Crystal, Space group, Case, Theory, Remark, Result
Co4Pt5In, "P4/mmm, No. 123", -, PET-OMat-S (machine-learned potential), -, Hill shear modulus 71.17 GPa; Hill-averaged Young's modulus 188.5 GPa; elastic modulus C11 321.3 GPa; elastic modulus C12 90.99 GPa; elastic modulus C13 140.3 GPa; elastic modulus C33 229.8 GPa
C19H15NO6S4, "P-1, No. 2", at 0.5 GPa, optB86b-vdW, -, theoretical band-gap energy 0.65 eV
A15 V3Pt, "Pm-3n, No. 223", -, PBEsol+DMFT, -, largest persistent d-electron local moment in the paramagnet 0.315 μ_B; maximum equal-time d-shell moment 1.911 μ_B; quasiparticle mass renormalization 1.332
ScNbRuIn, "P4mm, No. 99", -, DFT-r2SCAN, -, atomic volume 18.7 Å³/atom
Cd6Zn2Se5Te3, "P3m1, No. 156", -, DFT-r2SCAN, -, theoretical band-gap energy 0.48 eV
YSc2GaN4, "P1, No. 1", Cm order with 46% unlike pairs, TM, doubtful: it includes the strain energy of another functional's geometry, configurational energy relative to the ordered Cm structure containing 54% unlike pairs 19.36 meV/atom
Sr2SbI, "R-3m, No. 166", -, DFT-r2SCAN, -, formation energy per atom -1.65 eV atom⁻¹
Ta3Nb2Rh, P4/mmm, +0.75% biaxial strain in the (001) plane, DFT-r2SCAN, -, (001) out-of-plane strain -0.758 %